DFT results

According to r2SCAN+U+rVV10, Na2MnBr6 (P21/c) has an average on-site plus induced spin moment μ_s per Mn of 3 Bohr magnetons.

According to r2SCAN+rVV10, triclinic C14H14CuN8O12 (P-1) has an average on-site plus induced spin moment μ_s per Cu of 1 Bohr magnetons.

According to r2SCAN+U, monoclinic Tl2MoF5 (C2/c) has an average on-site plus induced spin moment μ_s per Mo of 3 Bohr magnetons.

At the r2SCAN+U level, orthorhombic CrSO4 (Cmcm) shows an average on-site plus induced spin moment μ_s per Cr of 4 Bohr magnetons.

At the r2SCAN+rVV10 level, monoclinic potassium hexachlororuthenate(IV) (K2RuCl6) (C2/m) shows an average on-site plus induced spin moment μ_s per Ru of 2 Bohr magnetons.

At the DFT (r2SCAN) level, tetragonal Zn2MnWN4 (I-42m) shows an average on-site plus induced spin moment μ_s per Mn of 4.93 Bohr magnetons.

At the DFT (r2SCAN) level, NbFeRhZn (F-43m) shows an average on-site plus induced spin moment μ_s per Fe of 1.62 Bohr magnetons.

According to DFT (r2SCAN), cubic TiV2W (Fm-3m) has an average on-site plus induced spin moment μ_s per V of 1.39 Bohr magnetons.

According to DFT (r2SCAN), orthorhombic CrAl2 (Pnma) has an average on-site plus induced spin moment μ_s per Cr of 2.95 Bohr magnetons.

At the DFT (r2SCAN) level, RbSr2OsO5 (Immm) shows an average on-site plus induced spin moment μ_s per Os of 2.64 Bohr magnetons.

At the DFT (r2SCAN) level, K2RhTe3O12 (R-3m) shows an average on-site plus induced spin moment μ_s per Rh of 0.96 Bohr magnetons.

According to DFT (r2SCAN), tetragonal CrRh2Zn (P4/mmm) has an average on-site plus induced spin moment μ_s per Cr of 2.54 Bohr magnetons.